Formula & Case & Theory & Remark & Electron affinity from the bulk CBM, averaged over both surfaces [eV] \\
\hline
a free-standing (110) film of 8 cation layers cut from polar orthorhombic (Pca21) HfO2 & polar axis c, with 1 HCl taken up on each face per 36 Å² cell & one-shot HSE06 on r²SCAN+rVV10 orbitals and geometries & not checked against measurements; sensitive to the arrangement of H; the k-mesh can miss a band edge & 2.58 \\
free-standing Hf$_{0.5}$Zr$_{0.5}$O$_2$ slab (parent phase: antipolar orthorhombic Pbca, orientation: (100), cation layers: 6) & Miller indices referred to a 10.0 × 5.2 × 5.1 Å cell, alternating Hf and Zr planes, clean surface & HSE06 on r²SCAN+rVV10 geometries & not checked against measurements; the k-mesh can miss a band edge & 2.98 \\
slab model of the orthorhombic Pca21 ZrO$_2$ (100) surface (free-standing, 6 cation layers) & polar axis [001], NH occupying surface O sites at a coverage of 1 per 26 Å² on each face & one-shot HSE06 on r²SCAN+rVV10 orbitals and geometries & not checked against measurements; sensitive to the arrangement of H; the k-mesh can miss a band edge & 1.90 \\
a free-standing (100) film of 6 cation layers cut from body-centred tetragonal (P42/mnm) GaN & indexed on a 5.5 × 5.5 × 3.2 Å cell, 2×1 cell, with 2 HF taken up on each face per 35 Å² cell & r²SCAN+rVV10 & not checked against measurements; sensitive to the arrangement of H; the k-mesh can miss a band edge & 5.81 \\
free-standing (100) film of 3 cation layers cut from body-centred tetragonal (P42/mnm) AlN & indexed with a = 5.3 Å, b = 5.3 Å, c = 3.1 Å, no adsorbates & HSE06 on r²SCAN+rVV10 geometries & not checked against measurements; the k-mesh can miss a band edge & 1.31 \\
a free-standing (100) film of 7 cation layers cut from anatase (I41/amd) TiO2 & bare & one-shot HSE06 on r²SCAN+rVV10 orbitals and geometries & not checked against measurements; one-shot gaps come out too wide in this compound; the k-mesh can miss a band edge & 4.01 \\
unsupported ultrathin film of alpha-phase Al$_2$O$_3$ (corundum, R$\bar{3}$c) consisting of 8 cation layers parallel to (0001) & indices based on a 4.8 × 4.8 × 13.0 Å unit cell, F substituted for 1 O per 20 Å² on each face, 2 F per O removed & r²SCAN+rVV10 & not checked against measurements; the k-mesh can miss a band edge & 3.38 \\
unsupported ultrathin film of alpha-phase Ga$_2$O$_3$ (corundum, R$\bar{3}$c) consisting of 8 cation layers parallel to (01$\bar{1}$2) & Miller indices referred to a 5.0 × 5.0 × 13.4 Å cell, 1 HF adsorbed per 27 Å² surface cell on each side & one-shot HSE06 on r²SCAN+rVV10 orbitals and geometries & not checked against measurements; sensitive to the arrangement of H; the k-mesh can miss a band edge & 4.81 \\